First-principles data

## dissociation of adsorbed HCHO into adsorbed HCO and H on O-precovered Ru(0001) (11.8 O atoms per nm²), 1.02 nm² cell
harmonic transition-state theory on optB88-vdW//rev-vdW-DF2 results
remark: the same calculation in rev-vdW-DF2 missed its lab check on clean surfaces' barriers; the barrier may be too high, as the path starts above the reactants' lowest state
log10 of the forward rate constant in s⁻¹ (200 °C): 7.3
log10 of the forward rate constant in s⁻¹ (300 °C): 8.4
log10 of the forward rate constant in s⁻¹ (400 °C): 9.2
log10 of the backward rate constant in s⁻¹ (300 °C, per site at unit coverages): 7.5